Q: What does RPBE//r2SCAN+rVV10 give for the reaction Hf* + 4 F* + 3 HNMe2(g) → Hf vacancy + HfF(NMe2)3(g) + 3 HF(g) at a top Hf atom (originally bonded to 5 F and 1 O) on amorphous-phase HfO2, θ(F) = 6.7 nm⁻² (periodic surface cell, 1.19 nm² in area) (remark: r2SCAN+rVV10 missed its lab check on which materials etch; one patch of a glass that a learned potential made; the surface is metastable, as it has a lower form)?
A: The overall reaction energy per atom removed is 5.28 eV.

Q: What does ωB97M-V//r2SCAN+rVV10 give for the reaction Al* + 3 F* + Al(CH3)3(g) → Al vacancy + AlF2(CH3)(g) + AlF(CH3)2(g) at a top Al atom (originally bonded to 2 O and 2 F) on amorphous-phase Al2O3, θ(F) = 7.2 nm⁻² (periodic surface cell, 1.11 nm² in area) (remark: r2SCAN+rVV10 missed its lab check on which materials etch; one patch of a glass that a learned potential made; the surface is metastable, as it has a lower form)?
A: The overall reaction energy per atom removed is 2.73 eV.

Q: What does rev-vdW-DF2//r2SCAN+rVV10 give for the reaction Zr* + 4 F* + 2 pyridine(g) → Zr vacancy + ZrF4(py)2(g) (py = pyridine) at a top Zr atom (originally bonded to already come out onto the surface, 6.4 Å from its site, and has 6 F) on fluorinated (-111)-oriented slab of monoclinic ZrO2 with 18.0 × 10¹⁴ fluorine atoms per cm² (reconstructed surface, 1.33 nm² cell) (remark: not checked against measurements; the surface has many rebuilt forms, and lower ones may exist; the surface is metastable, as it has a lower form)?
A: The overall reaction energy per atom removed is 0.10 eV.

Q: What does HSE06-D3(BJ)//r2SCAN+rVV10 give for the reaction Zr* + 4 F* + 4 Si(CH3)3(OCH3)(g) → Zr vacancy + Zr(OCH3)4(g) + 4 SiF(CH3)3(g) at a top Zr atom (originally bonded to 6 F) on ZrF4 (β polymorph), (100) surface (periodic surface cell, 1.54 nm² in area) (remark: r2SCAN+rVV10 missed its lab check on which materials etch)?
A: The overall reaction energy per atom removed is 2.80 eV.

Q: What does r2SCAN+rVV10 give for the reaction Al* + 3 F* + HNMe2(g) → Al vacancy + AlF2(NMe2)(g) + HF(g) at a top Al atom (originally bonded to 5 F) on AlF3 (amorphous) (periodic surface cell, 1.39 nm² in area) (remark: this method missed its lab check on which materials etch; one site of one small amorphous model)?
A: The overall reaction energy per atom removed is 5.28 eV.

Q: What does rev-vdW-DF2//r2SCAN+rVV10 give for the reaction Al* + 3 F* + 2 Ga(NMe2)3(g) → Al vacancy + AlF(NMe2)2(g) + 2 GaF(NMe2)2(g) at a top Al atom (originally bonded to 4 F and 2 O) on amorphous AlOF (in a rebuilt form of the surface, 1.39 nm² cell) (remark: r2SCAN+rVV10 missed its lab check on which materials etch; one site of one small amorphous model)?
A: The overall reaction energy per atom removed is 5.20 eV.

Task: estimate the HSE06-D3(BJ)//r2SCAN+rVV10 result for the reaction Ga* + 3 F* + 3 HCl(g) → Ga vacancy + GaCl3(g) + 3 HF(g) at a top Ga atom (originally bonded to 5 F) on GaF3 (amorphous) (periodic surface cell, 1.39 nm² in area) (remark: r2SCAN+rVV10 missed its lab check on which materials etch; one site of one small amorphous model).
Answer: overall reaction energy per atom removed 1.43 eV

Task: estimate the HSE06-D3(BJ)//r2SCAN+rVV10 result for the reaction Ga* + 3 F* + iPrOH(g) → Ga vacancy + GaF2(OiPr)(g) + HF(g) at a top Ga atom (originally bonded to 3 F and 2 O) on fluorinated β-Ga2O3(010), with 11.6 F per nm² (1.37 nm² cell) (remark: r2SCAN+rVV10 missed its lab check on which materials etch; the surface is metastable, as it has a lower form).
Answer: overall reaction energy per atom removed 4.48 eV

Task: estimate the ωB97M-V//r2SCAN+rVV10 result for the etch reaction ZnO(s) + 2 HCl(g) + NH3(g) → ZnCl2(NH3)(g) + H2O(g) of bulk ZnO (P63mc) (remark: only r2SCAN+rVV10 has a lab check's verdict).
Answer: overall reaction energy per atom removed -0.90 eV

Task: estimate the RPBE//r2SCAN+rVV10 result for the reaction Zr* + 4 F* + SiI4(g) → Zr vacancy + ZrF3I(g) + SiFI3(g) at a top Zr atom (originally bonded to 6 F) on ZrF4 (β polymorph), (-111) surface (periodic surface cell, 1.80 nm² in area) (remark: r2SCAN+rVV10 missed its lab check on which materials etch).
Answer: overall reaction energy per atom removed 0.40 eV

Task: estimate the HSE06-D3(BJ)//r2SCAN+rVV10 result for the reaction La* + 3 F* + 2 CO(g) → La vacancy + LaF3(CO)2(g) at a top La atom (originally bonded to 9 F) on (0001) facet of LaF3 (periodic surface cell, 1.33 nm² in area) (remark: not checked against measurements).
Answer: overall reaction energy per atom removed 5.25 eV

Q: What does rev-vdW-DF2//r2SCAN+rVV10 give for the reaction Hf* + 4 F* + 3 CH3COOH(g) → Hf vacancy + HfF(CH3COO)3(g) + 3 HF(g) at a top Hf atom (originally bonded to 6 F) on HfF4(100) (1.52 nm² cell) (remark: r2SCAN+rVV10 missed its lab check on which materials etch)?
A: The overall reaction energy per atom removed is 3.02 eV.

Q: What does r2SCAN+rVV10 give for the reaction Ni* + 2 Cl* + 2 HI(g) → Ni vacancy + NiI2(g) + 2 HCl(g) at a top Ni atom (originally bonded to 5 Cl) on (10-14) facet of NiCl2 (periodic surface cell, 1.44 nm² in area) (remark: this method missed its lab check on which materials etch)?
A: The overall reaction energy per atom removed is 2.92 eV.